{"compound": "Zn2Si3O8", "space_group": "C2/m", "system": "hydrogen dopant on an oxygen site (site 1 of 4), 1 in every 24 substituted", "method": "vdW-DF-cx", "remark": "doubtful: it includes the strain energy of another functional's geometry", "substitution energy [eV]": 6.2}
{"compound": "La2SnI2", "space_group": "R-3m", "system": "Bi substituting for La, 1 in 14", "method": "r²SCAN+D3(BJ)", "substitution energy [eV]": 2.2}
{"compound": "ZrPt7Ge2", "space_group": "Fmmm", "system": "iron dopant on a platinum site (10-fold site), 1 in every 21 substituted", "method": "DFT-PBEsol", "substitution energy [eV]": 1.0}
{"compound": "Ta4Cr2C3", "space_group": "P3m1", "system": "tungsten dopant on a tantalum site (site 4 of 4), 1 in every 16 substituted", "method": "DFT (r2SCAN)", "substitution energy [eV]": 0.8}
{"compound": "bridgmanite (MgSiO3)", "space_group": "Pnma", "system": "Mo substituting for Mg, 1 in 8", "method": "AM05", "remark": "doubtful: it includes the strain energy of another functional's geometry", "substitution energy [eV]": 7.1}
{"compound": "Ti6RuAlC4", "space_group": "P-6m2", "system": "Sn substituting for Al, 1 in 4", "method": "DFT (r2SCAN)", "substitution energy [eV]": -0.3}
{"compound": "Pt2Ge", "space_group": "P31m", "system": "Nb substituting for Pt (11-fold site), 1 in 18", "method": "optB88-vdW", "remark": "doubtful: it includes the strain energy of another functional's geometry", "substitution energy [eV]": -0.1}
{"compound": "pyrite PtN2", "system": "tungsten dopant on a platinum site, 1 in every 8 substituted", "method": "DFT (LDA)", "remark": "doubtful: it includes the strain energy of another functional's geometry", "substitution energy [eV]": 1.6}